Calculated properties

Formula  Symmetry  Method  Near-Fermi-level density of states (DOS, window half-width ≈ 0.2 eV) [states/eV per atom]  Average band velocity magnitude at EF [10⁵ m/s]
PbGe2C  P3m1  rev-vdW-DF2  0.485  6.843